Simulation summary

- Cs2GeClBr5 (#107): LDA ΔEf -1.50 eV atom⁻¹
- NbSnS2Se2 (#164): vdW-DF3-opt1 ΔEf -0.68 eV atom⁻¹
- LaNiAl3 (#119): rMS-RPBEl ΔEf -0.43 eV atom⁻¹
- WHfMoO6 (P312): LDA (remark: doubtful) ΔEf -2.69 eV atom⁻¹
- YLu3Co4 (#8): PBEsol ΔEf -0.23 eV atom⁻¹
- CsRbIn2Cl6 (#8): PET-OMAD-S+D3(BJ) (machine-learned potential) ΔEf -1.53 eV atom⁻¹
- Cu5Ge (#12): r2SCAN ΔEf 0.02 eV atom⁻¹
- TaPd6Al (#123): MACE-MPA-0 (machine-learned potential) ΔEf -0.59 eV atom⁻¹